DFT results

PBEsol on HSE06 geometries predicts that the Ge_C-Cᵢ associate in cubic diamond (C) (q = -1, S = 1/2, approximate Cs symmetry) has a net spin on all the C atoms of 1.00 electrons and a net spin on all the Ge atoms of 0.00 electrons.